1. Zr$_3$Ga$_2$ (P4/mbm, no. 127), +0.75% (001) biaxial strain: PBEsol (remark: doubtful) elastic strain energy 0.846 meV/atom
2. LiNbO3-type MgSiO$_3$, [0001] axis strained uniaxially by -3%: PBE elastic strain energy 8.373 meV/atom, σ (uniaxial, tension positive) -9.964 GPa
3. SiGe (Amm2, no. 38), +2.4% (100) biaxial strain: r2SCAN elastic strain energy 14.89 meV/atom, mean in-plane stress (negative in compression) 4.413 GPa
4. AlAg (C2/m, no. 12), +1% (100) biaxial strain: PET-MAD-S 1.6 (machine-learned potential) elastic strain energy 1.100 meV/atom, mean in-plane stress (negative in compression) 1.061 GPa
5. AgAlMo2O8 (P2, monoclinic), (001)-plane biaxial strain: -1.5%: PBE elastic strain energy 3.275 meV/atom, mean in-plane stress (negative in compression) -2.852 GPa
6. HfZrGe$_2$O$_8$ (I$\bar{4}$, no. 82), +0.75% (100) biaxial strain: SevenNet-l3i5 (machine-learned potential) elastic strain energy 1.220 meV/atom, mean in-plane stress (negative in compression) 2.446 GPa
7. BaSrTi2O6 (P4/mmm), +2.4% biaxial strain in the (100) plane, other dimensions held: revPBE elastic strain energy 16.01 meV/atom, mean in-plane stress (negative in compression) 7.856 GPa
8. HfZr$_3$O$_8$ (P$\bar{4}$m2, no. 115), (001) biaxial strain, ε$_∥$ = +1.5%, ε$_⊥$ = 0: PBEsol elastic strain energy 8.537 meV/atom, mean in-plane stress (negative in compression) 8.550 GPa
9. Ga$_3$AlP$_2$As$_2$ (Cm, no. 8), [001] axis strained uniaxially by -0.75%: PET-OMat-S+D3(BJ) (machine-learned potential) elastic strain energy 0.407 meV/atom, σ (uniaxial, tension positive) -0.833 GPa
10. Ti$_5$HfCN$_5$ (Cm, no. 8), [100] axis strained uniaxially by +1%: PET-MAD-S 1.6 (machine-learned potential) elastic strain energy 1.356 meV/atom, σ (uniaxial, tension positive) 4.248 GPa
11. SiO$_2$ (P3$_1$21, no. 152), +2.4% (0001) biaxial strain: PBEsol elastic strain energy 3.410 meV/atom, mean in-plane stress (negative in compression) 1.685 GPa
12. Y$_9$Sc$_2$InN$_{12}$ (C2/m, no. 12), uniaxially strained by +3% along [001], zero transverse strain: PET-OMat-S (machine-learned potential) elastic strain energy 12.16 meV/atom, σ (uniaxial, tension positive) 9.154 GPa
13. PtPd$_2$NiSi$_4$ (Pm, no. 6), +0.75% (001) biaxial strain: MACE-MPA-0 (machine-learned potential) elastic strain energy 1.064 meV/atom, mean in-plane stress (negative in compression) 1.586 GPa
14. CaCdO$_2$ (P4/mmm, no. 123), +3.6% (001) biaxial strain: LAK (remark: doubtful) elastic strain energy 24.98 meV/atom, mean in-plane stress (negative in compression) 7.212 GPa
15. InTe (I4/mcm, no. 140), +1% (001) biaxial strain: PBEsol elastic strain energy 0.910 meV/atom, mean in-plane stress (negative in compression) 0.468 GPa
16. Sn2Si3Ge5 (I-4m2), -2.4% uniaxial strain along [110]: SevenNet-l3i5 (machine-learned potential) elastic strain energy 2.813 meV/atom, σ (uniaxial, tension positive) -1.486 GPa
17. ZrSnS$_2$Se$_2$ (P3m1, no. 156), [1$\bar{1}$00] axis strained uniaxially by +2%: LDA elastic strain energy 3.368 meV/atom, σ (uniaxial, tension positive) 2.359 GPa
18. SiC$_4$ (R3m, no. 160), +2% (0001) biaxial strain: GFN1-xTB (tight binding) elastic strain energy 13.29 meV/atom, mean in-plane stress (negative in compression) 13.48 GPa
19. ScInAl$_2$O$_6$ (R3, no. 146), -1% (0001) biaxial strain: PBEsol elastic strain energy 3.177 meV/atom, mean in-plane stress (negative in compression) -4.852 GPa
20. wurtzite InSb (P63mc), -1.5% biaxial strain in the (0001) plane, other dimensions held: PET-OMAD-S+D3(BJ) (machine-learned potential) elastic strain energy 5.010 meV/atom, mean in-plane stress (negative in compression) -1.704 GPa
21. rutile TiO$_2$ (P4$_2$/mnm, no. 136), (001) biaxial strain, ε$_∥$ = +2.25%, ε$_⊥$ = 0: WC elastic strain energy 14.74 meV/atom, mean in-plane stress (negative in compression) 9.466 GPa
22. TaWCo$_6$ (P$\bar{6}$m2, no. 187), [0001] axis strained uniaxially by -2%: PBEsol (remark: doubtful) elastic strain energy 6.890 meV/atom
23. MgZnO$_2$ (Pmc2$_1$, no. 26), [100] axis strained uniaxially by -1.6%: rigid-ion Morse (force field) elastic strain energy 0.907 meV/atom, σ (uniaxial, tension positive) -1.547 GPa
24. Sr$_2$TiSnO$_6$ (Fm$\bar{3}$m, no. 225), +1% (001) biaxial strain: PBEsol elastic strain energy 2.516 meV/atom, mean in-plane stress (negative in compression) 3.423 GPa
25. In$_3$GaTe$_4$, 2D form, under an in-plane biaxial strain of +1.5%: PET-OMAD-S+D3(BJ) (machine-learned potential) elastic strain energy 3.018 meV/atom, avg. in-plane σ$_{2D}$ (tension > 0) 0.822 N/m
26. Au5Sn (R32), +1.5% biaxial strain in the (0001) plane: PBEsol (remark: doubtful: the k-mesh, or the interpolation on it, may be too coarse) elastic strain energy 3.946 meV/atom, mean in-plane stress (negative in compression) 2.085 GPa
27. SnGe$_2$Si (Cm, no. 8), [100] axis strained uniaxially by +3%: GFN1-xTB (tight binding) elastic strain energy 6.424 meV/atom, σ (uniaxial, tension positive) 2.662 GPa
28. WO3 (Pm-3m), +2.4% biaxial strain in the (001) plane: PBEsol elastic strain energy 30.49 meV/atom, mean in-plane stress (negative in compression) 14.26 GPa
29. Ga$_2$AlPAs$_2$ (I$\bar{4}$m2, no. 119), (001) biaxial strain, ε$_∥$ = +3%, ε$_⊥$ = 0: PET-MAD-S 1.6 (machine-learned potential) elastic strain energy 18.53 meV/atom, mean in-plane stress (negative in compression) 4.271 GPa
30. MoNi$_2$Sn (Fm$\bar{3}$m, no. 225), +1.5% (001) biaxial strain: MACE-MPA-0 (machine-learned potential) elastic strain energy -1.035 meV/atom, mean in-plane stress (negative in compression) -0.377 GPa
31. SnSi2O6 (C222), +3% uniaxial strain along [010]: PET-OMat-S (machine-learned potential) elastic strain energy 2.357 meV/atom, σ (uniaxial, tension positive) 1.618 GPa
32. Fe$_3$Au$_3$O$_8$ (R32, no. 155), -2% (0001) biaxial strain: PBE (remark: doubtful) elastic strain energy 4.440 meV/atom